Calculations on NH3* dissociation to NH2* and H* on the Rh(111) surface with 1.9 preadsorbed EtCp ligands per nm² (periodic surface cell of 1.57 square nanometres) with harmonic transition-state theory on RPBE//rev-vdW-DF2 yield a 200 °C forward rate constant, log10(k/s⁻¹) of 2.4, a 300 °C forward rate constant, log10(k/s⁻¹) of 4.3, a 400 °C forward rate constant, log10(k/s⁻¹) of 5.6, a log10 of the reverse rate constant in s⁻¹ at 300 °C, per site at unit coverages of 4.6 and a common logarithm of the reaction probability per surface collision from the gas phase at 300 °C, layer blocking not included of -11.9.

With r2SCAN with a full core hole, we obtain for an O atom (neighbours Ga at 1.86 Å (which has 4 O), In at 2.08 Å (5 O), In at 2.17 Å (6 O)) in amorphous InGaZnO4 (cooled at 3 K/ps) (defect-free, quenched sample 8, 1 eV broadening, energy scale calibrated to ZnO's measured peak) (remark: such values missed their lab check; a learned potential made the glass) an O K-edge XANES onset energy at σ = 0.25 Mb of 531.92 eV, a centroid energy of the O K-edge absorption spectrum between 528 and 548 eV of 538.32 eV, an energy of the 1st of 2 peaks in the oxygen K-edge X-ray absorption spectrum of 533.7 eV and a photon energy of O K-edge absorption peak 2 of 2 of 537.2 eV.